At the PBE level, the yttrium scandium aluminum nitride Y<sub>3</sub>Sc<sub>2</sub>AlN<sub>6</sub> (space group P3m1) (+2.4% uniaxial strain along [11-20], other dimensions held) (remark: doubtful: the gap is so narrow that the bands may be inverted) shows a m<sub>e</sub>* of 0.26 m_0. At the LDA level, Bi1 Ge1 Sb1 Te4 (space group R-3m) (+2% uniaxial strain along [1-100], other dimensions held) shows a m<sub>e</sub>* of 0.13 m_0. At the PBEsol level, the scandium aluminum indium nitride Sc<sub>3</sub>AlIn<sub>2</sub>N<sub>6</sub> (space group P31m) shows a m<sub>e</sub>* of 0.24 m_0. At the PBEsol level, a two-dimensional crystal of thallium iodide TlI (+0.5% biaxial strain in its plane) shows a m<sub>e</sub>* of 0.23 m_0. At the r2SCAN level, Ba2ZrSnO6 (space group P4/mmm) shows a m<sub>e</sub>* of 0.40 m_0. According to LDA, TiSiO4 (space group P-6m2) (+2% uniaxial strain along [1-100]) (remark: doubtful) has a m<sub>e</sub>* of 6.37 m_0. According to PBEsol, calcite-type SrCO<sub>3</sub> (space group R-3c) (+3% uniaxial strain along [1-100]) has a m<sub>e</sub>* of 0.69 m_0. According to LDA, S8 Se2 Sn4 Zr1 (space group P3m1) (+1.5% biaxial strain in the (0001) plane) has a m<sub>e</sub>* of 0.54 m_0.